First-principles data

Calculations on Fm-3m Ag(111) on I-42m Zr3GeO8(101) with r²SCAN+rVV10 yield a minimum atom–atom distance between film and substrate of 2.41 Å and an interfacial dipole shift of 0.664 eV.
With r²SCAN+rVV10 with HSE06 band edges, we obtain for the Sr2SnS4(100)/YAlO3(100) heterojunction a valence-band offset (Sr2SnS4 minus YAlO3) of 1.69 eV and a conduction-band offset (Sr2SnS4 minus YAlO3) of -2.08 eV.
Calculations on hexagonal CdS(11-20) grown on Ag2SiO3(001) with r²SCAN+rVV10 yield a work of separation W_sep of 1.18 J m-2, a minimum atom–atom distance between film and substrate of 2.18 Å and an interfacial dipole shift of 0.514 eV.
With r²SCAN+rVV10, we obtain for Pt(110) grown on BiCuS2(100), lattice match 3 a minimum atom–atom distance between film and substrate of 2.31 Å and an interfacial dipole shift of 1.17 eV.
With r²SCAN+rVV10, we obtain for Au(100) grown on LiF(100), lattice match 2 (remark: this method failed a lab check: work of separation) a work of separation W_sep of 0.413 J m-2.
With r2SCAN, we obtain for the HfPb/amorphous ZrO2 interface (remark: a learned potential made the glass; this method failed a lab check: effective work function on HfO₂) an effective work function of the metal on the dielectric of 3.64 eV.
With r²SCAN+rVV10 with HSE06 band edges, we obtain for ScAs(100) on BaO2(001) (remark: this method failed a lab check: a barrier's change between two metals on one substrate) an n-type SBH of 0.410 eV and a p-type SBH of 3.45 eV.
With r²SCAN+rVV10 with HSE06 band edges, we obtain for the ZrC(100)/single-layer HfS2 contact (remark: this method failed a lab check: a barrier's change between two contacts, against spectra) an n-type SBH of 0.235 eV and a p-type SBH of 1.82 eV.
With r2SCAN, we obtain for ThTiGe3 (P63/mmc) a modulus of rigidity of 70 GPa and a Young's modulus E of 175 GPa.
With r²SCAN with HSE06 band edges, we obtain for RuSb on amorphous SiO2 (remark: a learned potential made the glass; doubtful) a p-type SBH of 4.78 eV.
Calculations on SrBiS2F (P4/nmm) with r²SCAN+rVV10 yield an interfacial adhesion work W_adh with Ag(001) at the r²SCAN+rVV10 level of 0.87 J m-2, an interface energy with Ag(001) (r2SCAN+rVV10) of 0.68 J m-2 and an adhesion-to-cohesion ratio for contact with silver (001) at the r²SCAN-rVV10 level of 0.34.
Calculations on the Al(111)/NaF(001) (rock salt type) interface with r²SCAN+rVV10 yield a metal–substrate distance of 2.39 Å.
With r2SCAN, we obtain for the Ba3Ir/amorphous Al2O3 interface (remark: a learned potential made the glass; this method failed a lab check: effective work function on HfO₂) an effective work function of the metal on the dielectric of 3.28 eV.
Calculations on InTi3N2 (P63/mmc) with r2SCAN yield a net magnetic moment μ of 0.00 μ_B/atom.
With r²SCAN+rVV10 with HSE06 band edges, we obtain for Ir(111) on YOF(0001) (rhombohedral oxyfluoride structure) an n-type SBH of 3.85 eV.
Calculations on Ca(100) grown on ZrSe3(001) with r²SCAN+rVV10 yield a minimum atom–atom distance between film and substrate of 2.86 Å and an interfacial dipole shift of -1.91 eV.